Computed values

crystal	space group	functional	plasma energy from the DMFT conductivity integrated up to 0.5 eV [eV]
Heusler Co2MnSb	Fm-3m	r²SCAN+DMFT at 600 K with no U on the anions and a fixed double counting, paramagnetic, from the conductivity under 0.5 eV	3.39